Calculated properties

bare Ir(111), surface Ir atom (bonded to 9 Ir, and to C of the adsorbate; 0.1 Å above the adsorbate-free surface's top heavy atom) beside the adsorbed product of the step NMe2* → MeN=CH2* + H* (earlier: NMe2 is adsorbed alone), coverage 0.98 per nm² / r2SCAN on r2SCAN+rVV10 geometries (remark: the product may have lower forms) / Bader charge of Ir (ground state) 0.06 e / Bader charge of Ir (with the core hole, counting its charge) -0.11 e